DFT results

crystal & symmetry & case & theory & remark & result \\
\hline
KGdSSe & R3m & - & DFT-r2SCAN & - & directional harmonic mean hole mass ⟨1/m$_h$*⟩⁻¹ 0.494 mₑ; VRH shear modulus G 27.32 GPa; isotropic Young's modulus in the Voigt–Reuss–Hill (VRH) scheme 66.94 GPa; C$_{11}$ 85.20 GPa; C$_{12}$ 21.11 GPa; C$_{13}$ 21.89 GPa \\
Pb$_3$CdSSe$_3$ & P4mm & +0.5% (001) biaxial strain & DFT-r2SCAN & - & strain-induced change in total energy 0.464 meV/atom; average in-plane stress (tensile positive) 0.651 GPa \\
C4H6Se4 & P21/c & - & rVV10 & - & cell volume per atom 13.2 Å³ per atom \\
UZr$_2$O$_6$ & C2/m & - & PBEsol+SOC & - & maximum local spin moment 1.618 μB; maximum absolute local orbital moment 2.984 μB \\
ZrMo$_6$P$_4$ & P$\bar{6}$m2 & with the lattice vectors of ZrFe$_6$P$_4$ & TASK & - & density of states N(E) averaged over approximately E$_F$ ± 0.4 eV 0.591 states/eV per atom \\
GaAsS4 & I-4 & - & SCAN+rVV10 & doubtful & directional harmonic mean hole mass ⟨1/m$_h$*⟩⁻¹ 0.888 mₑ \\
C2H6N10S2 & P-1 & at 3 GPa & DD-PBE0 & - & theoretical direct band gap 3.891 eV \\
Zr$_8$Ir$_5$RhNi$_2$ & Cm & - & DFT-HSE06 & doubtful: it includes the strain energy of another functional's geometry & E$_{form}$ -0.89 eV per atom \\